formula	space group	method	remark	energy of mixing ΔE_mix (reference states: Fe5Sb4 and Co5Sb4, both in space group I4/m) [meV/atom]
Fe2Co3Sb4	Cm	DFT-PBEsol	doubtful: the cell and its end members may not have kept one structure	-33.33